Computed values

crystal  system  functional  remark  result
a 5-atom Mg cluster on bare TiC(100)  lowest heaped or upright form  r²SCAN+rVV10  -  shortest Mg-Mg distance within the cluster 2.86 Å; shortest distance to a surface C atom 2.15 Å; net Hirshfeld spin moment on the cluster 0.0 μB; adhesion energy against the free cluster frozen in this shape (positive if bound) 6.76 eV
HCHO* → CH2* + O* on Mo(110) precovered with 6.2 I/nm²  1.12 nm² of surface per periodic cell  RPBE//rev-vdW-DF2  any barrier to entering the layer is left out  energy of the transition state relative to the gas-phase reactant 0.11 eV